Simulation summary

When Rh(CH2CHCH2)3 on O-precovered Rh(111) (10.2 O/nm²) (cell cross-section 1.57 nm^2) is calculated with rev-vdW-DF2, the closest C(ads)–Rh(surf) contact is 2.20 Å, the longest Rh-C bond length in the adsorbate is 2.38 Å and the longest C–C bond in the adsorbed species is 1.45 Å. When CH3CHCH2 on Al/Rh-terminated RhAl(110) is calculated with rev-vdW-DF2, the closest C(ads)–Rh(surf) contact is 2.24 Å, the longest C-H bond length in the adsorbate is 1.10 Å and the longest C–C bond in the adsorbed species is 1.51 Å. We ran rev-vdW-DF2 on adsorbed SiH2CH2CHCH2 on the Si-terminated (011) surface of MnP-type RhSi (axis convention b < a < c) and found that its closest C(ads)–Rh(surf) contact is 2.21 Å, its closest C(ads)–Si(surf) contact is 1.92 Å, its closest Si(ads)–Rh(surf) contact is 2.38 Å, its closest H(ads)–Rh(surf) contact is 1.80 Å, its longest C–C bond in the adsorbed species is 1.53 Å and its C–Si bond distance in the adsorbate is 1.90 Å.